{"compound": "clean Cu(111)", "system": "Mo atom (in Cl3Mo; bonded to 3 Cl, and to 4 Cu of the surface) of the adsorbed product of the step MoCl4* → MoCl3* + Cl* (earlier: MoCl5 dissociates at its bond to Cl), coverage 1.14 per nm²", "method": "PBEsol ΔSCF on r2SCAN+rVV10 geometries", "remark": "its lab check passed, but had no case like this; its calibration, in a metal, may not carry over; the product may have lower forms; about the mean of a spin-split line; less sure for a transition metal in a compound", "core-level Mo 3d5/2 binding energy (from the Fermi level, calibrated to one measured line) [eV]": 228.03}
{"compound": "CoCl2(10-14) with one added CoCl2 unit", "system": "reaction Co(NMe3)2* + 2 Cl* → CoCl2(NMe3)2(g) at the added Co atom (originally bonded to 4 Cl), 1.49 nm² cell", "method": "HSE06-D3(BJ)//r2SCAN+rVV10", "remark": "not checked against measurements", "desorption energy of the etch product [eV]": 1.36}
{"compound": "amorphous Ga-Zn oxide (Ga:Zn = 5:1)", "system": "O atom (bonded to 3 Ga; 3.00 Å from the defect) at an O vacancy (charge +2; the missing O was bonded to 3 Ga; nearest metals Ga at 2.0 Å, Ga at 2.1 Å, Ga at 2.7 Å, Ga at 2.7 Å and Zn at 3.2 Å)", "method": "HSE06 on r2SCAN geometries", "remark": "such values missed their lab check; a learned potential made the glass", "quadrupole coupling C_Q of ¹⁷O [MHz]": 5.04}
{"compound": "cubic yttrium sesquioxide", "system": "(Oᵢ–Zr_Y) defect complex, charge -1, on the Y site with 6 O at 2.25 to 2.33 Å, atom: O with 1 Zr at 2.06 Å, 3 Y at 2.26 to 2.29 Å and 4 O at 2.51 to 2.65 Å, part of the defect", "method": "r2SCAN meta-GGA", "Bader charge of O (ground state) [e]": -1.36, "change in the Bader charge of O (from the perfect crystal) [e]": 0.11}
{"compound": "Si(110):H (1 H per top Si) + 2.4 HCl/nm²", "system": "recoil ejection of Cl from the surface, kick along the outward normal to the Cl atom, which has 1 Cl-Si bond to the surface and lies 1.01 Å below the highest atom, 1.25 nm² cell at 0 K", "method": "RPBE on r2SCAN geometries", "remark": "the same calculation in r2SCAN missed its lab check on differences between elements' cohesive energies", "frozen-atom removal energy (to take neutral Cl far away with every atom frozen) [eV]": 4.30}
{"compound": "amorphous indium gallium zinc oxide with an atomic ratio of In:Ga:Zn = 3:2:1", "system": "Ga atom (with a share of the trapped electrons; neighbours O at 1.88, 1.90 and 1.94 Å; H at 1.96 Å; nearest metal In at 2.74 Å; 1.61 Å from the defect) at an O vacancy holding one H (charge -1; as H on metal; the missing O was bonded to 2 In and 2 Ga; nearest metals Ga at 1.6 Å, In at 2.1 Å, Ga at 2.2 Å, In at 2.8 Å and Zn at 3.4 Å)", "method": "LAK on r2SCAN geometries", "remark": "such values missed their lab check; a learned potential made the glass; it may ionize in a larger cell; metals trap two of the electrons, and in HSE06 such forms are almost never as stable as charge +1; the sign means little, as η is near 1", "quadrupole coupling C_Q of ⁷¹Ga [MHz]": -22.3, "field-gradient asymmetry η": 0.84}
{"compound": "reaction Zr(C2H5)Cp2Cl* + H* → ZrCp2Cl* + C2H6* on Al-terminated D023-ZrAl3(110)", "method": "rev-vdW-DF2", "remark": "this method puts whole depositions too far uphill", "reaction energy (each species adsorbed separately) [eV]": -0.88}
{"compound": "unsupported GaN(100) film (NaCl structure, Fm-3m, 8 cation layers)", "system": "2×2 cell, with 2 H2O taken up on each face per 36 Å² cell", "method": "r2SCAN+rVV10", "remark": "not checked against measurements; it may have no barrier to the lower form; only metastable", "change from the bulk in the spacing between cation layers 1 and 2 (counted from the surface, mean of both faces) [%]": 18.7, "change from the bulk in the spacing between cation layers 2 and 3 (counted from the surface, mean of both faces) [%]": -0.1, "change from the bulk in the spacing between cation layers 3 and 4 (counted from the surface, mean of both faces) [%]": -0.3, "change from the bulk in the spacing between cation layers 4 and 5 (counted from the surface, mean of both faces) [%]": 0.0}
{"compound": "H interstitial near the interfaces of a HfO₂/SiO₂/Si(110) gate stack", "system": "3.4 Å into the Si from interface 1, the upper (110) face of Si against SiO2, bonded to 2 Si at charge +1, bonded to 1 Si at charge -1", "method": "TASK", "remark": "one site in one model; its depth differs with its charge; the same calculation in HSE06 missed its lab check", "transition level above valence band of Si (+1/-1) [eV]": 0.70}
{"compound": "titanium disilicide", "space_group": "Cmcm", "system": "S at a vacancy trap on the Ti sublattice, S next to 8 Si, including the vacancy's formation, S taken from H2S with release of H2, removed Ti referred to the pure element", "method": "RPBE on rescaled r2SCAN geometries", "remark": "not checked against measurements", "solution energy (without zero-point energy) [eV]": 4.68, "solution energy (with zero-point energy from r2SCAN) [eV]": 4.60}
{"compound": "NiCp(NO) adsorbed on Al-terminated NiAl(100)", "method": "detailed balance with unit sticking on r2SCAN+rVV10//rev-vdW-DF2", "remark": "the same calculation in rev-vdW-DF2 missed its lab check on binding energies; an adsorbate's ring lies on the surface, and has nearly left its metal", "log10 of the desorption rate constant in s⁻¹ (200 °C)": -27.0, "log10 of the desorption rate constant in s⁻¹ (300 °C)": -19.1, "log10 of the desorption rate constant in s⁻¹ (400 °C)": -13.6}
{"compound": "fourth transition state in the aqueous oxidation of the Si-P bond of SiH2(OH)-PH2 (a cluster model of phosphorus-doped silicon) by H2SO5", "system": "3 further explicit waters, etchant at 1 mol/L, its parts already together, multistep oxidation; at this point: Si-P breaks", "method": "B3LYP-D4/C-PCM", "Si-P distance (bond to the leaving group) [Å]": 2.851, "magnitude of the imaginary frequency [cm-1]": 46}
{"compound": "amorphous indium-zinc oxide (1:3 In:Zn)", "system": "Zn atom (bonded to 4 O at 1.95 to 2.01 Å) (the higher in coupling of 2 such), defect-free, quenched sample 5", "method": "r2SCAN with semicore states", "remark": "such values missed their lab check; a learned potential made the glass", "quadrupole coupling C_Q of ⁶⁷Zn [MHz]": 17.9}
{"compound": "first transition state in the aqueous oxidation of the Si-Si bond of SiHF-Si on an edge of a ten-atom cage cut from silicon and capped with H, as on a (100) face (a cluster model of silicon) by H2O2 with HF", "system": "3 further explicit waters, etchant at 1 mol/L, its parts already together, multistep oxidation; at this point: Si-O forms and H transfer", "method": "B3LYP-D4/C-PCM", "Si-Si distance (bond to the leaving group) [Å]": 2.360, "magnitude of the imaginary frequency [cm-1]": 436, "Si-O distance (forming bond) [Å]": 2.106, "angle between the forming bond and the bond to the leaving group [degrees]": 84}
{"compound": "β-Si3N4(0001) with 6.0 NH2 and 6.0 NH per nm²", "system": "band of the rock of NH2 bonded to Si (the higher in wavenumber of 2 such; one mode per cell) at the reacting site after the step Ru(dmbd)(CO)3 → Ru(dmbd)(CO)2* + CO (dmbd = 2,3-dimethylbutadiene), 1.5 nm² cell", "method": "rev-vdW-DF2", "remark": "not checked against measurements; the product may have lower forms; less sure, as it couples to atoms that were held", "infrared intensity (per cell, field normal to the surface) [km/mol]": 2.2}
{"compound": "Al(acac)I adsorbed on Al/Cu-terminated θ-CuAl2(101)", "system": "acac: acetylacetonate", "method": "rev-vdW-DF2", "longest C-O bond length within the adsorbate [Å]": 1.48, "Al-I bond length within the adsorbate [Å]": 2.51}